Computed values

Compound, Method, Remark, Result
CdTe(001) covered by V, r2SCAN meta-GGA, -, interface energy 0.73 J/m²
amorphous Ta0.7Ho0.3O2.2 on GaN, r2SCAN meta-GGA, a learned potential made the glass, insulator density 7.581 g/cm³; insulator's optical permittivity 3.875